Calculated properties

Within RPBE on r2SCAN geometries, Mo-site Au in amorphous MoN (mean over sites) (remark: not checked against measurements; a learned potential made the glass; other atoms move most in some hops; some hops end in hardly any well; sites were chosen for an easy hop of the host's atom) is found to have an Em (hop into adjacent Mo vacancy) of 0.43 eV.